Calculated properties

DFT (r2SCAN) gives PdIrNi2Ge2 (space group P-6m2) a density of states within about 0.2 eV of the Fermi level of 0.595 states/eV per atom.
DFT (r2SCAN) gives SrNiGa₆ (space group P4/mmm) a volume of 18.3 Å³/atom.
DFT (r2SCAN) predicts that Li₄CaBi₂ (space group R3̄m) has a mean electron mass of 0.34 m_e.
EAM (force field) predicts that Au₇Al₃ (space group C2/m) (remark: doubtful: it relaxed to a cell whose proportions differ from the given one's by over 8%) has a shear modulus (Hill average) of 25.49 GPa, a Young's modulus (Hill average) of 71.74 GPa, a Poisson's ratio (Hill average) of 0.407, a longitudinal speed of sound in a polycrystal of 3.378 km/s, a transverse speed of sound in a polycrystal of 1.336 km/s and an elastic Debye temperature of 175.4 K.
DFT (r2SCAN) gives CsTlRuH₆ (space group F4̄3m) a density of states within about 0.2 eV of the Fermi level of 0.916 states/eV per atom.
MS-B86bl predicts that Pb₂SnCdTe₄ (space group R3m) (ordered, space group R3m, 10% unlike pairs) has a computed band gap of 0.00 eV.
hybrid DFT (HSE06) gives Mg₂Zn₅Se₂Te₅ (space group R3m) a computed smallest direct gap of 1.527 eV.
GW (G0W0@PBEsol) predicts that Pb2ZrO4 (space group I4/mmm) (at 12 GPa) has a computed smallest direct gap of 2.433 eV.
hybrid DFT (HSE06) predicts that LiTcO4 (space group Cmcm) (on the lattice of LiMnO4) has a computed smallest direct gap of 4.521 eV and a median energy of the optical transitions of 8.506 eV.
r2SCAN+D3(BJ) gives Ti₂NbS₃Te₃ (space group P3m1) a density of 5.433 g/cm³, a mean distance to the nearest neighbour of 2.590 Å, a lattice constant a of 3.542 Å, a lattice constant c of 18.79 Å and a mean distance from the Ti site to its 6 nearest neighbours of 2.592 Å.
DFT-LDA predicts that Y₄CoIrPd (space group P2/m) has a computed band gap of 0.00 eV.
DFT-LDA gives Sn₂N₂Se (space group P6₃/mmc) a density of states within about 0.2 eV of the Fermi level of 0.217 states/eV per atom.
hybrid DFT (HSE06) predicts that La₂Rh₄FeSb₃ (space group P4̄m2) (lattice fixed to that of La₂Rh₄FeAs₃) has a net moment of 0.33 μB/atom.
hybrid DFT (HSE06) gives Rh4AgCu (space group Amm2) a volume of 13.9 Å³/atom.
optB88-vdW gives In2Al3AsSb4 (space group R3m) an energy of formation of -0.24 eV/atom.
DFT-LDA gives β-Si₃N₄ a computed band gap of 4.05 eV. As measured, Si3N4 (γ, spinel, Fd-3m) has a band gap of 5.05 eV (direct).